## [Fe(C6H4O2)(H2O)4] (solvent: water), octahedral, quintet, ligand bound by 2 phenolic O; ligand, in any protonation state: catecholate
ωB97M-V/SMD//B3LYP-D4 with no outer waters results
highest occupied orbital eigenvalue ε_H: -6.963 eV
lowest virtual orbital energy ε_L (possibly a diffuse state): 0.540 eV
gas-to-solution transfer energy (continuum solvent model): -261.9 kJ mol⁻¹
electric dipole moment (μ): 19.39 D

## [Sc(NH3)(H2O)7]³⁺(aq), SAPR-8, S = 0
ωB97M-V/SMD//B3LYP-D4 with no outer waters results
highest occupied orbital eigenvalue ε_H: -12.069 eV
lowest virtual orbital energy ε_L (possibly a diffuse state): 0.253 eV
gas-to-solution transfer energy (continuum solvent model): -1810.3 kJ mol⁻¹
dipole moment relative to the centre of mass: 3.25 D

## aqueous [WF4(OH)(H2O)], octahedral, doublet
ωB97M-V/SMD//B3LYP-D4 with no outer waters results
highest occupied orbital eigenvalue ε_H: -8.654 eV
lowest virtual orbital energy ε_L (possibly a diffuse state): -0.348 eV
gas-to-solution transfer energy (continuum solvent model): -128.7 kJ mol⁻¹
electric dipole moment (μ): 12.35 D

## [Mn(OH)3(H2O)]⁻ in aqueous solution, distorted tetrahedral, sextet
ωB97M-V/SMD//B3LYP-D4 with no outer waters results
highest occupied orbital eigenvalue ε_H: -8.273 eV
lowest virtual orbital energy ε_L (possibly a diffuse state): 0.679 eV
gas-to-solution transfer energy (continuum solvent model): -362.8 kJ mol⁻¹
dipole moment relative to the centre of mass: 9.13 D

## aqueous [Cu(OH)3(H2O)], square planar, singlet
ωB97M-V/SMD//B3LYP-D4 with no outer waters results
highest occupied orbital eigenvalue ε_H: -10.681 eV
lowest virtual orbital energy ε_L (possibly a diffuse state): -1.955 eV
gas-to-solution transfer energy (continuum solvent model): -95.6 kJ mol⁻¹
electric dipole moment (μ): 4.00 D

## [Nb(C6H5O7)(OH)3]⁻ in aqueous solution, distorted octahedral, singlet, ligand bound by 1 alcohol O and 2 carboxyl O, protonated at carboxyl O; ligand, in any protonation state: citrate
ωB97M-V/SMD//B3LYP-D4 with no outer waters results
highest occupied orbital eigenvalue ε_H: -10.091 eV
lowest virtual orbital energy ε_L (possibly a diffuse state): 0.353 eV
gas-to-solution transfer energy (continuum solvent model): -256.9 kJ mol⁻¹
dipole moment relative to the centre of mass: 8.66 D

## [Zn(H2PO2)(H2O)5]⁺(aq), octahedral, singlet, ligand bound by 1 O; ligand, in any protonation state: hypophosphite
ωB97M-V/SMD//B3LYP-D4 with no outer waters results
highest occupied orbital eigenvalue ε_H: -10.393 eV
lowest virtual orbital energy ε_L (possibly a diffuse state): 0.421 eV
gas-to-solution transfer energy (continuum solvent model): -355.6 kJ mol⁻¹
dipole moment relative to the centre of mass: 14.60 D

## Ru(C6H5O)(H2O)5²⁺ (aq), octahedral, doublet, ligand bound by 1 phenolic O; ligand, in any protonation state: phenolate
ωB97M-V/SMD//B3LYP-D4 with no outer waters results
highest occupied orbital eigenvalue ε_H: -8.736 eV
lowest virtual orbital energy ε_L (possibly a diffuse state): -1.096 eV
gas-to-solution transfer energy (continuum solvent model): -914.2 kJ mol⁻¹
dipole moment relative to the centre of mass: 16.23 D

## [ScF3(H2O)3] (solvent: water), octahedral coordination, spin singlet
ωB97M-V/SMD//B3LYP-D4 with no outer waters results
highest occupied orbital eigenvalue ε_H: -12.208 eV
lowest virtual orbital energy ε_L (possibly a diffuse state): 0.544 eV
gas-to-solution transfer energy (continuum solvent model): -242.6 kJ mol⁻¹
electric dipole moment (μ): 18.50 D

## aqueous [Cu(C3H4N2)(H2O)4]²⁺, square pyramidal, doublet, ligand bound by 1 ring N, protonated at ring N; ligand, in any protonation state: imidazole
ωB97M-V/SMD//B3LYP-D4 with no outer waters results
highest occupied orbital eigenvalue ε_H: -9.497 eV
lowest virtual orbital energy ε_L (possibly a diffuse state): -1.083 eV
gas-to-solution transfer energy (continuum solvent model): -839.6 kJ mol⁻¹
dipole moment relative to the centre of mass: 8.21 D

## [NbOCl(OH)3(H2O)]⁻ in aqueous solution, dist. oct., spin mult. 1
ωB97M-V/SMD//B3LYP-D4 with no outer waters results
highest occupied orbital eigenvalue ε_H: -9.646 eV
lowest virtual orbital energy ε_L (possibly a diffuse state): 0.699 eV
gas-to-solution transfer energy (continuum solvent model): -296.6 kJ mol⁻¹
dipole moment relative to the centre of mass: 7.41 D

## [Ni(C2H4NO2)(H2O)4]⁺(aq), octahedral, triplet, ligand bound by 1 amine N and 1 carboxyl O; ligand, in any protonation state: glycinate
ωB97M-V/SMD//B3LYP-D4 with no outer waters results
highest occupied orbital eigenvalue ε_H: -9.726 eV
lowest virtual orbital energy ε_L (possibly a diffuse state): 0.497 eV
gas-to-solution transfer energy (continuum solvent model): -411.3 kJ mol⁻¹
dipole moment relative to the centre of mass: 16.74 D